Simulation summary

neltnerite (CaMn6SiO12); r2SCAN+U; mean Bader charge (Ca) 1.59 e; mean Bader charge (Mn) 1.85 e; mean Bader charge (Si) 3.31 e; mean Bader charge (O) -1.33 e
Np2NCl3 (space group C2/m); r2SCAN+U; mean Bader charge (Np) 1.97 e; mean Bader charge (N) -1.72 e; mean Bader charge (Cl) -0.74 e
K3CdBr5 (space group I4/mcm); r2SCAN+rVV10; mean Bader charge (K) 0.86 e; mean Bader charge (Cd) 1.00 e; mean Bader charge (Br) -0.71 e
ZrSiAs (space group Pnma); r2SCAN; mean Bader charge (Zr) 1.60 e; mean Bader charge (Si) -0.45 e; mean Bader charge (As) -1.15 e
hexagonal HfCu2 (space group P6/mmm); r2SCAN; mean Bader charge (Hf) 1.38 e; mean Bader charge (Cu) -0.69 e
triclinic C22H26N4O4 (space group P-1); r2SCAN+rVV10; mean Bader charge (C) 0.35 e; mean Bader charge (H) 0.10 e; mean Bader charge (O) -1.25 e; mean Bader charge (N) -1.32 e
orthorhombic YMn2Al (space group Pmc21); r2SCAN; mean Bader charge (Y) 1.51 e; mean Bader charge (Mn) -0.49 e; mean Bader charge (Al) -0.54 e
tetragonal HfTi5Zn4 (space group P4/mmm); r2SCAN; mean Bader charge (Hf) -0.27 e; mean Bader charge (Ti) 0.93 e; mean Bader charge (Zn) -1.10 e
MgCuGe (space group P4/nmm); r2SCAN; mean Bader charge (Mg) 1.60 e; mean Bader charge (Cu) -0.32 e; mean Bader charge (Ge) -1.28 e
orthorhombic SrPd2Si (space group Pmmn); r2SCAN; mean Bader charge (Sr) 1.42 e; mean Bader charge (Pd) -0.81 e; mean Bader charge (Si) 0.20 e
cubic HfPdCuAl (space group F-43m); r2SCAN; mean Bader charge (Hf) 1.63 e; mean Bader charge (Pd) -1.88 e; mean Bader charge (Cu) -0.86 e; mean Bader charge (Al) 1.11 e
triclinic C6H13InO3 (space group P1); r2SCAN+rVV10; mean Bader charge (In) 1.52 e; mean Bader charge (H) 0.02 e; mean Bader charge (C) 0.31 e; mean Bader charge (O) -1.22 e